Task: estimate the PW91 result for the (010) face of Pd1 Si2 Ti1 [No. 11] (3.5 Å film) (remark: doubtful: it includes the strain energy of another functional's geometry).
Answer: E$_{surf}$ 1.38 J m-2

Task: estimate the r2SCAN result for the (100) surface of monoclinic AlNbO4 [C2/m] (5.8 Å film).
Answer: E$_{vac}$ − E$_{CBM}$ 3.78 eV

Q: What does PBEsol give for a neutral vacant lithium site (site 2 of 3) in Li5 P3 Ti1 [No. 2] (36-atom cell)?
A: The calculated largest E$_g$ near the Fermi energy is 0.640 eV and the calculated highest occupied to lowest unoccupied eigenvalue gap is 0.000 eV.

Task: estimate the optB86b-vdW result for ordered MgSn$_{0.5}$Si$_{0.25}$Ge$_{0.25}$N$_2$ [No. 1] (remark: doubtful).
Answer: reciprocal of the direction-averaged inverse hole effective mass 0.756 mₑ

Q: What does PET-OMat-S (machine-learned potential) give for the (110) surface of CdSnS2 [P4/mmm] (11.1 Å film)?
A: The E$_{surf}$ is 0.12 J m-2.

Q: What does PBE give for a neutral tin-on-aluminum antisite in Al1 Cu1 O4 Sn1 [No. 74] (28-atom cell) (remark: doubtful)?
A: The density of states N(E) averaged over approximately E$_F$ ± 0.4 eV is 0.227 states/eV per atom and the near-E$_F$ spin polarization is -13.53 %.

Q: What does PET-OMAD-S (machine-learned potential) give for the (001) face of Cd1 In2 [No. 12] (7.6 Å film) (remark: doubtful)?
A: The E$_{surf}$ is 0.36 J m-2.

Task: estimate the LDA result for the (11$\bar{2}$0) face of ordered Cd$_{0.5}$Zn$_{0.5}$Se [No. 156] (6.2 Å film).
Answer: IP 5.92 eV